r2SCAN+rVV10 run on clean (110) surface of GaAs, surface Ga atom (bonded to 3 As, and to F of the adsorbate; 2.4 Å below the adsorbate-free surface's top heavy atom) beside reacted ClF3 (split into Cl (on As), F (on As) and 2 × F (on Ga)), adsorbed at a surface density of 0.74 × 10¹⁴ per cm² (remark: other products may be lower) finished: smallest bond length d(Ga–As) = 2.41 Å, longest Ga-As bond distance = 2.45 Å, gallium–fluorine bond distance to the adsorbate = 1.94 Å